[TASK] a regular O atom (as a self-trapping site) near the interface of amorphous HfO2 on amorphous In3GaZn2O8, 4.3 Å into the amorphous In3GaZn2O8 from interface 2, at a site bonded to 3 In (remark: one site in one model; shallow levels aren't counted): charge state stable throughout the band gap of amorphous In3GaZn2O8 = 0.00 e